DFT results

compound & space group & theory & formation energy [eV per atom] \\
\hline
InZn$_2$LiSe$_4$ & I$\bar{4}$2m, #121 & MACE-MPA-0 (machine-learned potential) & -0.8 \\